Computed values

wurtzite Al0.67Sc0.33N(0001) capacitor with short-circuited Mo(110) electrodes, 8 cation planes thick, ordered alloy with zigzag chains of the rarer cation, bcc Mo strained to fit the film, abrupt single-domain model, with Al in place of the metal of the electrode's first plane at its top interface, polarized toward the top interface, at the interface that the polarization points toward / r2SCAN+rVV10 (remark: not checked against measurements; an electrode reconstructed) / areal density of contacts from the film's Al to the electrode's Al: 4.8 per nm² / shortest length of contacts from the film's Al to the electrode's Al: 2.77 Å / mean length of contacts from the film's Al to the electrode's Al: 2.79 Å / areal density of contacts from the film's Sc to the electrode's Al: 9.6 per nm² / shortest length of contacts from the film's Sc to the electrode's Al: 3.05 Å / mean length of contacts from the film's Sc to the electrode's Al: 3.17 Å